Computed values

Compound & Space group & Theory & Remark & E$_{mix}$ (ref. CdSbS$_{2}$Br and CdInS$_{2}$Br, both C2/m) [meV atom⁻¹] \\
\hline
InCd$_{2}$SbS$_{4}$Br$_{2}$ & Cm & GGA-PBE & doubtful: the cell and its end members may not have kept one structure & 17.53 \\